{"formula": "amorphous In-Ga-Zn oxide (In:Ga:Zn = 1:3:2)", "case": "metal with a share of the trapped electrons at an O vacancy (charge 0)", "xc": "HSE06 on r2SCAN geometries", "remark": "such values missed their lab check; a learned potential made the glass; some sites include a lasting rearrangement of the glass", "mean absolute ⁶⁷Zn NQCC (C_Q) across 7 sites where that atom is Zn [MHz]": 22.5, "smallest absolute ⁶⁷Zn quadrupole coupling constant C_Q among 7 sites occupied by Zn [MHz]": 13.4, "unsigned ⁶⁷Zn QCC (C_Q), max. over 7 Zn sites [MHz]": 37.3, "1σ dispersion in the magnitude of C_Q (e²qQ/h) for ⁶⁷Zn over 7 zinc sites [MHz]": 8.0, "average magnitude of C_Q(⁷¹Ga) over 35 such Ga sites [MHz]": 19.5, "smallest magnitude of the ⁷¹Ga quadrupole coupling constant C_Q over 35 sites where the metal is Ga [MHz]": 5.8}
{"formula": "amorphous multicomponent oxide with In, Ga and Zn cations in a mole ratio of 1:1:4", "case": "nearest metal to an H on metal at interstitial H (charge -1)", "xc": "HSE06 on r2SCAN geometries", "remark": "such values missed their lab check; a learned potential made the glass; some sites include a lasting rearrangement of the glass; most sites probably have a lower form", "mean absolute ⁶⁷Zn NQCC (C_Q) across 17 sites where that atom is Zn [MHz]": 20.3, "smallest absolute ⁶⁷Zn quadrupole coupling constant C_Q among 17 sites occupied by Zn [MHz]": 6.1, "unsigned ⁶⁷Zn QCC (C_Q), max. over 17 Zn sites [MHz]": 36.7, "1σ dispersion in the magnitude of C_Q (e²qQ/h) for ⁶⁷Zn over 17 zinc sites [MHz]": 8.2, "average of abs(C_Q) for zinc-67 over the 14 sites where it is bound to 3 O and 1 H [MHz]": 20.5, "average of abs(C_Q) for zinc-67 over the 3 sites where it is bound to 4 O and 1 H [MHz]": 19.1}
{"formula": "amorphous ternary oxide containing indium and zinc in a mole ratio of 2 to 1", "case": "metal atom (of those within 4 Å) whose 1s level changes most at interstitial H (charge +1)", "xc": "HSE06 on r2SCAN geometries", "remark": "such values missed their lab check; a learned potential made the glass; some sites aren't minima in HSE06; some sites include a lasting rearrangement of the glass", "mean absolute ⁶⁷Zn NQCC (C_Q) across 14 sites where that atom is Zn [MHz]": 26.7, "smallest absolute ⁶⁷Zn quadrupole coupling constant C_Q among 14 sites occupied by Zn [MHz]": 12.0, "unsigned ⁶⁷Zn QCC (C_Q), max. over 14 Zn sites [MHz]": 50.3, "1σ dispersion in the magnitude of C_Q (e²qQ/h) for ⁶⁷Zn over 14 zinc sites [MHz]": 10.5, "average absolute quadrupolar coupling constant C_Q of Zn-67, 9 sites bonded to 4 O [MHz]": 26.9, "average absolute quadrupolar coupling constant C_Q of Zn-67, 4 sites bonded to 5 O [MHz]": 20.5}
{"formula": "amorphous ternary oxide containing gallium and zinc in a mole ratio of 1 to 1", "case": "metal with a share of the trapped electrons at an O vacancy (charge 0)", "xc": "r²SCAN", "remark": "such values missed their lab check; a learned potential made the glass; some sites include a lasting rearrangement of the glass", "mean absolute ⁶⁷Zn NQCC (C_Q) across 21 sites where that atom is Zn [MHz]": 26.2, "smallest absolute ⁶⁷Zn quadrupole coupling constant C_Q among 21 sites occupied by Zn [MHz]": 15.2, "unsigned ⁶⁷Zn QCC (C_Q), max. over 21 Zn sites [MHz]": 53.4, "1σ dispersion in the magnitude of C_Q (e²qQ/h) for ⁶⁷Zn over 21 zinc sites [MHz]": 10.1, "average absolute quadrupolar coupling constant C_Q of Zn-67, 5 sites bonded to 2 O [MHz]": 40.5, "average absolute quadrupolar coupling constant C_Q of Zn-67, 16 sites bonded to 3 O [MHz]": 21.7}
{"formula": "amorphous multicomponent oxide with In, Ga and Zn cations in a mole ratio of 1:1:2", "case": "metal with a share of the trapped electrons at interstitial H (charge -1; with two electrons trapped on metals)", "xc": "r²SCAN", "remark": "such values missed their lab check; a learned potential made the glass; some sites may ionize in a larger cell; most sites include a lasting rearrangement of the glass; most sites are probably less stable than at charge +1", "mean absolute ⁶⁷Zn NQCC (C_Q) across 11 sites where that atom is Zn [MHz]": 21.7, "smallest absolute ⁶⁷Zn quadrupole coupling constant C_Q among 11 sites occupied by Zn [MHz]": 11.3, "unsigned ⁶⁷Zn QCC (C_Q), max. over 11 Zn sites [MHz]": 30.5, "1σ dispersion in the magnitude of C_Q (e²qQ/h) for ⁶⁷Zn over 11 zinc sites [MHz]": 6.5}